[SCAN] anti-ReO3-type trisodium nitride: density of states within about 0.2 eV of the Fermi level = 0.667 states/eV per atom, mean Fermi velocity = 1.237 10⁵ m/s
[r2SCAN meta-GGA] TiAgZnCd (P4mm): density of states within about 0.2 eV of the Fermi level = 0.655 states/eV per atom, mean Fermi velocity = 4.317 10⁵ m/s, Drude plasma energy (mean over directions) = 4.781 eV, Drude plasma energy (in the basal plane) = 5.115 eV, Drude plasma energy (along c) = 4.029 eV, resistivity times mean free path, ρλ (mean over directions) = 11.04 10⁻¹⁶ Ω m²
[DFT (PBEsol)] MoRu3Al2 (P4/mmm): density of states within about 0.2 eV of the Fermi level = 0.653 states/eV per atom, shear modulus (Hill average) = 109.8 GPa, Young's modulus (Hill average) = 286.4 GPa, elastic constant C11 = 344.2 GPa, elastic constant C12 = 168.4 GPa, elastic constant C13 = 203.6 GPa
[r2SCAN meta-GGA] NaSe₂F₂ (C2/m, No. 12): density of states within about 0.2 eV of the Fermi level = 0.077 states/eV per atom